| formula | symmetry | theory | total magnetic moment per atom [μB per atom] |
|---|---|---|---|
| alpha-zirconium nitride iodide | #59 | r²SCAN+rVV10 | 0.00 |
| inverse perovskite lithium barium fluoride | - | HSE06 | 0.00 |
| intermetallic MnFeNiPt2 | #8 | r2SCAN | 1.70 |
| titanium(III) oxide (Ti2O3) | #15 | r²SCAN+U | 0.00 |